## WOF₃ (space group Cmcm), +2.4% biaxial strain in the (100) plane, other dimensions held
r2SCAN+rVV10 results
remark: without LO-TO splitting
highest zone-center phonon frequency: 791 cm-1

## SnHg₂Zn₂Te₅ (space group R3m)
r2SCAN+D3(BJ) results
remark: doubtful
mean electron effective mass: 0.65 m_e

## Y₄GaSi₃ (space group Cm)
DFT-PBEsol results
remark: doubtful: it relaxed to a cell whose proportions differ from the given one's by over 8%
density of states within about 0.4 eV of the Fermi level: 0.587 states/eV per atom
shear modulus (Hill average): 65.32 GPa
Young's modulus (Hill average): 157.9 GPa
highest zone-centre vibration of the computed cell: 337.8 cm⁻¹
energy of mixing from YGa and YSi in the Cmcm structure: -14.37 meV/atom
Poisson's ratio (Hill average): 0.208

## Rb₂SrOsO₆ (space group Fm3̄m)
DFT-PBEsol results
mean electron effective mass: 0.78 m_e